First-principles data

Calculations on Ba2Cu2AsSbF2 [No. 99] with r²SCAN yield a formation energy of -1.92 eV/atom.
Calculations on Al2SSeTe [No. 8] with r²SCAN yield a formation energy of -0.89 eV/atom.
With PET-MAD-S 1.6 (machine-learned potential), we obtain for MgCd2ZnS4 [No. 111] a formation energy of -1.08 eV/atom.
With TM, we obtain for Pt7Co4 [No. 2] (remark: doubtful: it includes the strain energy of another functional's geometry) a formation energy of -0.05 eV/atom.
Calculations on AgBGeS4 [No. 82] with RPA@r2SCAN yield a formation energy of -0.47 eV/atom.
Calculations on VMo2Si3C6 [No. 156] with r²SCAN yield a formation energy of -0.02 eV/atom.
Calculations on Ti4C3As [No. 166] with GGA-PBEsol yield a formation energy of -0.92 eV/atom.
With OFR2, we obtain for Nb2PbC [P63/mmc] a formation energy of -0.39 eV/atom.